Calculated properties

| formula | case | functional | electron affinity [eV] |
|---|---|---|---|
| GaAlN2 | (11-20)-oriented slab, slab thickness of about 8 Å | HSE06@PBE | 3.30 |